Calculated properties

1. NaAl4W3Re4O27 (P21): r2SCAN meta-GGA volume per atom 12.9 A^3/atom